First-principles data

Within LAK with a full core hole on r²SCAN geometries, an O atom (neighbours Zn at 1.92 Å (which has 4 O), Zn at 2.00 Å (4 O), In at 2.21 Å (5 O), In at 2.23 Å (6 O)) in low-density amorphous InGaZnO4 (5.24 g/cm³) (defect-free, quenched sample 5, 1 eV broadening, energy scale calibrated to ZnO's measured peak) (remark: such values missed their lab check; a learned potential made the glass) is found to have an O K-edge XANES onset energy at σ = 0.25 Mb of 532.17 eV, a normalized first moment of the O K-edge XAS spectrum over 528–548 eV of 538.48 eV, an O K-edge NEXAFS peak position (1st of 2) of 533.9 eV and a photon energy of O K-edge absorption peak 2 of 2 of 538.7 eV. the reaction SiF2I2* → SiFI2* + F* on Si/Ti-terminated Ti5Si3(0001) was studied in r²SCAN+rVV10//rev-vdW-DF2 (remark: not checked against measurements; run without spin, with rev-vdW-DF2's change with spin added; the program warned about an electronic state; an adsorbate has partly split), where its reaction energy E_rxn, non-interacting separate adsorbates equals -1.67 eV. a wurtzite-phase AlN(0001) layer between two platinum (111) contacts held at the same potential (8 cation planes thick, fcc Pt strained to fit the film, abrupt single-domain model, with 1/3 N removed for each outermost cation at its top interface, polarized toward the top interface) was studied in LDA on r²SCAN+rVV10 geometries (remark: the same calculation in HSE06 missed its lab check; an electrode reconstructed), where its electron barrier height for polarization directed away from the interface equals 3.03 eV, its φ_Bn at the interface where P points from the film into the electrode equals 1.15 eV, its φ_Bp at the interface where P points from the electrode into the film equals 1.23 eV and its p-type SBH (polarization into the interface) equals 3.11 eV. Within DFT-r2SCAN, an O atom (bonded to 3 Ga; to 4 Ga without the defect; 3.84 Å from the defect) at interstitial H (charge +1; as a hydroxyl; nearest metals Ga at 2.4 Å, Ga at 2.4 Å, Ga at 2.4 Å, Ga at 2.5 Å and Ga at 2.9 Å) in amorphous Ga-Zn oxide (Ga:Zn = 5:1) (remark: not checked against measurements; a learned potential made the glass; without the cell's charged background, about 0.2 eV higher per unit of positive charge; with the core hole its sign may differ) is found to have an initial-state O 1s core-level binding energy shift relative to the O average in the defect-free film of 0.95 eV and an initial-state O 1s core-level binding energy shift relative to the same atom in the defect-free structure of 0.04 eV. Within HSE06 on r²SCAN geometries, a Ga atom (bonded to 4 O; 3.25 Å from the defect) at an O vacancy holding one H (charge +1; as H on metal; the missing O was bonded to 3 Ga; nearest metals Ga at 1.9 Å, Ga at 2.3 Å, Ga at 2.7 Å, Ga at 2.9 Å and Ga at 2.9 Å) in amorphous In-Ga-O with In:Ga = 1:2 (remark: such values missed their lab check; a learned potential made the glass) is found to have a C_Q(⁷¹Ga) of -17.9 MHz. Within transition-state theory on r²SCAN+rVV10 with PBEsol's prefactor, a lone Fe adatom at a square-microfaceted A step on Hf(0001) (remark: this method missed its lab check on barriers; functionals disagree on its spin; the slab's magnetism may be an artefact) is found to have a per-path rate constant for adatom hopping on the terrace at 25 °C of 1.2e+11 s⁻¹ and a per-path rate constant for adatom hopping on the terrace at 100 °C of 2.7e+11 s⁻¹. An O atom (neighbours Ga at 1.79 Å (which has 4 O), In at 2.03 Å (4 O), Zn at 2.12 Å (4 O); 2.84 Å from the defect) at interstitial H (charge -1; as H on metal; nearest metals Ga at 1.7 Å, In at 2.1 Å, Zn at 3.5 Å, Ga at 3.6 Å and Ga at 3.8 Å) in amorphous indium gallium zinc oxide with an atomic ratio of In:Ga:Zn = 1:2:1 was studied in DFT-r2SCAN (remark: such values missed their lab check; a learned potential made the glass; usually not the lowest form at this charge; includes a lasting rearrangement of the glass), where its ¹⁷O quadrupolar coupling constant C_Q equals 4.60 MHz and its quadrupole asymmetry parameter η equals 0.83. AlAs (F-43m) with Si on 6.25% of the As sites (1.4×10²¹ cm⁻³) (periodic array of neutral dopants, at the undoped r2SCAN lattice, no spin-orbit coupling) was studied in DFT-r2SCAN (remark: not checked against measurements), where its rigid-band Fermi energy measured downward from the valence band edge of the dopant-free host at matched hole density equals 0.228 eV and its DOS(E_F) of the pristine host under equivalent rigid-band hole doping equals 9e+21 per eV per cm³. The band of the antisymmetric N-C stretch of CH3 bonded to N (one mode per cell) at the reacting site after the step SiMe3(NMe2) → SiMe3* + NMe2* on α-Al2O3(0001) surface without adsorbates (1.4 nm² cell) was studied in DFT-PBEsol (remark: other bonds also changed, which the equation doesn't show; the product may have lower forms), where its d_avg of the bonds involved in the stretching mode equals 1.441 angstrom. An O atom (bonded to 2 In and 2 Zn; 2.12 Å from the defect) at an O vacancy holding one H (charge -1; as H on metal; the missing O was bonded to 3 In and 1 Zn; nearest metals In at 1.6 Å, In at 2.0 Å, Zn at 2.3 Å, In at 2.7 Å and In at 3.6 Å) in amorphous In-Zn-O with In:Zn = 1:3 was studied in DFT-r2SCAN (remark: not checked against measurements; a learned potential made the glass; it may ionize in a larger cell; metals trap two of the electrons, and in HSE06 such forms are almost never as stable as charge +1; without the cell's charged background, about 0.2 eV higher per unit of positive charge; with the core hole its sign may differ), where its initial-state O 1s core-level binding energy shift relative to the O average in the defect-free film equals -0.02 eV and its initial-state O 1s core-level binding energy shift relative to the same atom in the defect-free structure equals 0.22 eV. The reaction W-O + H2S → W-SH + H-O of one molecule with one W-O bond in WO3 in non-crystalline form (at one 1.7 Å bond picked for a low transition state, with the attacked W bonded to 4 O, and the leaving O to 1 W) was studied in transition-state theory on r²SCAN+rVV10 (remark: not checked against measurements; a learned potential made the glass; other bonds change too; its cells are open ones, with large voids; the search is unsure in glasses with a metal; includes the molecule's move from another atom, where it may react more easily; the attacked bond doesn't fully break; no tunnelling or back reaction), where its log₁₀ k (k in s⁻¹, from the reactant complex, 400 °C) equals 9.0 and its log₁₀ k (k in s⁻¹, from the reactant complex, 900 °C) equals 10.5. Within DFT-PBEsol, anatase TiO2 with 1 Al for Ti and 1 V for Ti in 16 formula units (lowest arrangement found, stress-free, space group Pm, the ideal anatase cell's axes a ≤ b, single domain at 0 K and fixed strain) (remark: the same calculation in r2SCAN+rVV10 missed its lab check; the cell is polar, so this may be a frozen ferroelectric's response) is found to have a large-signal permittivity along a over ±1 MV/cm of 64.6, a change in a-axis polarization from 0 to 1 MV/cm of 5.63 μC cm⁻² and a stored energy density ∫E dP from 0 to 1 MV/cm along a of 2.74 J/cm³. Within r²SCAN+rVV10, a Cl atom (no bond to the surface; accepting 3 H bonds from N) of reacted HCl (split into Cl (with no bond to the surface) and H (on N)) on NH2-functionalized α-cristobalite SiO2(101) (4.9 groups/nm²) (coverage 0.61 per nm²) (remark: one of several forms of this termination; the surface is metastable, as it has a lower form; other products may be lower) is found to have a minimum H-to-acceptor distance in H-bonds accepted from nitrogen donors of 1.83 angstrom and a Δz above the uppermost heavy atom of the adsorbate-free surface of 1.7 angstrom. An ordered monolayer of the sulfonic acid C4H10O3S (R-SO3H → RSO3* + ½ H2, R = butyl) on bare Au(111) substrate (3.43 molecules per nm², 1 per cell) was studied in rev-vdW-DF2 (remark: this kind of calculation missed its lab check; without the herringbone reconstruction), where its adlayer thickness from the outermost atom of the uncoated surface to that of the adsorbates, disregarding hydrogen equals 6.3 angstrom. Ni diffusion via vacancies in Ti2AlC (P63/mmc) (on Al's site, paired with a vacancy of Al) was studied in optB86b-vdW on r²SCAN geometries (remark: not checked against measurements), where its vacancy–solute binding energy, positive for attraction equals 0.18 eV. The band of the wag of NH2 bonded to Si (2 modes per cell) at the reacting site before the step N-H* + Hf(NEtMe)4 → N-Hf(NEtMe)3* + HNEtMe on Si(100)-(2×1) surface made up of H–Si–Si–NH2 dimers with all NH2 groups on one side of the row (1.2 nm² cell) was studied in rev-vdW-DF2 (remark: not checked against measurements), where its IR intensity per cell from the dynamic dipole normal to the surface equals 97 km/mol. Rh(acac)(cod) adsorbed on Rh(100) (acac: acetylacetonate, cod: 1,5-cyclooctadiene) was studied in RPBE//rev-vdW-DF2 (remark: the same calculation in rev-vdW-DF2 missed its lab check; some starts fell apart, so it may be short-lived), where its chemisorption or physisorption energy (negative if bound) equals 0.02 eV and its energy of formation from Rh(s), CH4(g), H2O(g) and H2(g) equals 15.69 eV. Within DFT-r2SCAN, O_i near the Al2O3/GaN(0001) interface (5.9 Å into the GaN from interface 1, the Ga face, (0001), of GaN against Al2O3, bonded to 4 Ga at charge +2, bonded to 3 Ga + 1 N at charge 0) (remark: one site in one model; includes a wider rearrangement of the stack; the defect moves or rebonds away from this site; the same calculation in HSE06 missed its lab check) is found to have a U_eff (q = +1) of 0.08 eV. Within DFT-PBEsol, an interstitial B atom at the TiN(111)/C54-TiSi2(001) coincidence interface with N termination on the TiN side (one solute atom per 1.38 nm², matched at 7:19 surface cells, rotated by 4.2°, TiN strained by -3.1% and -3.6%, with a the shortest axis and c the longest) (remark: the same calculation in r2SCAN missed its lab check; an idealized interface, with no sites tried inside the TiN; may depend strongly on the coverage; the conductor would break within itself first; the fracture surfaces are metastable) is found to have a change in Griffith work of interfacial separation per solute atom (Rice-Wang, negative if embrittling), solute on the TiN fracture surface of -3.05 eV. gaseous Ge(NH2)(dmamp) (name: amido(1-dimethylamino-2-methyl-2-propoxo)germanium) was studied in binary-encounter-Bethe (BEB) theory on Hartree-Fock orbitals with an ωB97M-V threshold (remark: this method missed its lab check), where its peak electron-impact total ionization cross section (TICS) equals 24.8 Å². Within DFT-PBEsol, randomly distributed N interstitials in IrAl (Pm-3m) (11.8 per 100 lattice sites, begun on the site that a learned potential chose) (remark: the interstitials may not be on their most stable site; many interstitials left their starting site) is found to have a crystal density of 12.7 g/cc and a volumetric strain with respect to the ideal crystal with an equal number of sites (error bar of at least 0.5 percentage points) of 8.5 %. Within PBEsol on HSE06 geometries, a Hf_Al-B_Al pair in 2H-AlN (charge 0, spin 1/2, about C1 symmetry, nucleus: Hf with 5 N at 2.06 to 2.82 Å, part of the defect and with the most spin) (remark: hardly checked against measurements for such a metal; the orbital term is left out, and may be large; the isotropic part lacks core polarization) is found to have an isotropic component of the ¹⁷⁷Hf hyperfine tensor of 65.6 MHz and a dipolar ¹⁷⁷Hf hyperfine coupling constant T (A∥ = a_iso + 2T) of 10.8 MHz. NH2 adsorbed on bare GaSb(110) (coverage 0.63 per nm², intact) was studied in rev-vdW-DF2//r²SCAN+rVV10 (remark: the same calculation in r2SCAN+rVV10 missed its lab check), where its E_slab+ads − E_slab − E_ads,free equals -2.11 eV. Within PBE0-D3(BJ) on r²SCAN+rVV10 geometries, the reaction Si-C + HBr → Si-Br + H-C of one molecule with one Si-C bond in amorphous Si40C44H60 (SiC:H, [H] = 42 at.%) (at the bond with the lowest transition state found) (remark: barely checked against measurements; the glass is a bond-switching model; probably about 0.2 eV too low, to judge by coupled cluster on molecules; counts from a state in which the molecule or bond has already parted; the molecule is no longer intact at the start) is found to have a ΔE‡ relative to the molecule's lowest minimum beside the bond of 0.55 eV.